Calculated properties

Task: estimate the r²SCAN result for a (001) slab of LiO₆ScSi₂ [#15] (10.1 Å slab).
Answer: γ_surf 1.43 J/m²

Q: What does r²SCAN give for a (110) slab of NbRh [#51] (7.8 Å slab)?
A: The γ_surf is 2.61 J/m².

Q: What does PET-OMAD-S (machine-learned potential) give for a (100) slab of Ca₂MgSr₂ [#139] (4.2 Å slab)?
A: The γ_surf is 0.48 J/m².

Task: estimate the PET-OMat-S (machine-learned potential) result for a (001) slab of PdYbZn [#62] (15.6 Å slab).
Answer: γ_surf 1.21 J/m²

Task: estimate the MACE-MPA-0 (machine-learned potential) result for a (112̄0) slab of Al₂CoTi [#160] (8.5 Å slab).
Answer: γ_surf 1.38 J/m²

Task: estimate the r²SCAN result for a (100) slab of CuFe₂Pd₆ [#69] (7.8 Å slab).
Answer: γ_surf 1.82 J/m²

Q: What does HSE06 give for the (010) surface of CaYPt2 [Amm2] (9.6 Å film) (remark: doubtful: it includes the strain energy of another functional's geometry)?
A: The γ_surf is 1.25 J/m².

Task: estimate the r2SCAN+D3(BJ)-ATM result for a (010) slab of As₃B₂In₂P [#8] (5.6 Å slab).
Answer: γ_surf 0.45 J/m²

Task: estimate the r²SCAN result for a (110) slab of CuMgNiSc [#216] (4.4 Å slab).
Answer: γ_surf 1.29 J/m²

Task: estimate the MACE-MPA-0 (machine-learned potential) result for a (112̄0) slab of GaMg₄Pt₂Si [#187] (6.5 Å slab).
Answer: γ_surf 0.94 J/m²

Q: What does r²SCAN give for the (100) surface of V3B2 [P4/mbm] (5.7 Å film)?
A: The γ_surf is 4.14 J/m².

Task: estimate the TM result for a (001) slab of wolframite-type magnesium molybdate (7.3 Å slab) (remark: doubtful: it includes the strain energy of another functional's geometry).
Answer: γ_surf 1.26 J/m²

Q: What does r²SCAN give for the (10-10) surface of PtTe [P63/mmc] (7.3 Å film)?
A: The γ_surf is 0.34 J/m².

Task: estimate the WC result for a (100) slab of GeOSc [#129] (3.7 Å slab) (remark: doubtful: it includes the strain energy of another functional's geometry).
Answer: γ_surf 0.95 J/m²

Q: What does r²SCAN give for a (001) slab of BaIn₂Ir [#63] (16.1 Å slab)?
A: The γ_surf is 0.80 J/m².

Q: What does MACE-MPA-0 (machine-learned potential) give for a (110) slab of HfPdTaTi [#99] (9.1 Å slab)?
A: The γ_surf is 1.72 J/m².